Calculated properties

Compound; Symmetry; System; Functional; Result
Ti7Rh; Immm; -; r2SCAN; energy of formation -0.2 eV/atom
AgCuHgSiSe4; I-4; -; HSEsol; computed band gap 0.9 eV
Ag2Ga2Te3S; C2; neutral Ag vacancy, Ag-rich; r2SCAN+rVV10; defect formation energy 0.5 eV
BaSi4O9; P-6c2; -; an optimally tuned hybrid (PBE-based, with a spin-orbit correction); computed excess of the least direct gap over the band gap, by the optimally tuned hybrid 0.21 eV